Calculated properties

[HSE06 hybrid DFT] O interstitial in 3:2:1 (In:Ga:Zn) amorphous In-Ga-Zn oxide, site-averaged (remark: a learned potential made the glass; not checked against measurements; it may sooner change its charge at some sites; a lower hop is often missed): lowest single-hop barrier (charge -2, the spare oxide ion moves on) = 0.79 eV
[PBE0-D3(BJ)/SMD//B3LYP-D4 with 12 explicit outer waters] [Ru(HO2)3(H2O)3]⁺(aq)/[Ru(HO2)3(H2O)3](aq) half-cell, ligand, in any protonation state: peroxide (remark: the method's mean absolute error on like measurements is 0.19 V): standard electrode potential vs SHE = 0.77 V